DFT results

[rev-vdW-DF2] loss of one H atom from adsorbed (CH3)3CNH2 to the Rh(111) surface, leaving CH3C(CH2)(CH3)NH2* and H*, at a chlorine precoverage of 6.0 atoms per nm², simulation cell of 1.01 nm² in the surface plane (remark: this method missed its lab check on clean surfaces' barriers; the barrier may be too high, as the path starts above the reactants' lowest state): barrier height from the adsorbed reactant to the transition state = 0.81 eV, change in transition-state energy from the clean surface, with both energies relative to the gas = 0.38 eV
[r²SCAN-D4//rev-vdW-DF2] solid Pd(C8H5F3NO)2 (C8H5F3NO has SMILES [O-]C(=Cc1ccccn1)C(F)(F)F), molecular solid, P-1, 2 f.u. per primitive cell (remark: the same calculation in rev-vdW-DF2 missed its lab check on differences between like compounds): enthalpy change on sublimation at 298 K = 143.3 kJ/mol